First-principles data

Task: estimate the r2SCAN+SOC result for TiRhAg [C2/c].
Answer: V/N 15.5 Å³ per atom